Calculated properties

* GeYInSe4 (I-4m2): GGA-PBEsol (remark: doubtful) average DOS within approximately ±0.2 eV of the Fermi level 0.225 states/eV per atom